First-principles data

compound  case  theory  remark  I–H bond length in the adsorbate [Å]
F-precovered (10.9 nm⁻²), Al-terminated θ-CuAl2(001) with adsorbed HI  1.46 nm² surface supercell  rev-vdW-DF2  the surface itself rearranges; the layer rearranges into a lower form than its reference; the search may have missed a lower arrangement of the layer; may include a further rebuilding of the surface  1.64
HI/t-WSi2(112) (Si-terminated)  -  rev-vdW-DF2  some starts fell apart, so it may be short-lived  1.68